First-principles data

formula; theory; remark; std. dev. of ΔE_r per H over sites, vacancy filled from H2 gas, charge 0 when empty and +1 when filled, Fermi level at the conduction band minimum [eV]; std. dev. of ΔE_r per H over sites, vacancy filled from H2 gas, charge +2 when empty and +1 when filled, Fermi level at the conduction band minimum [eV]
O vacancy holding one H in amorphous In-Al oxide (In:Al = 2:1); HSE06 (relaxed in HSE06); "a learned potential made the glass; not checked against measurements"; 0.24; 0.44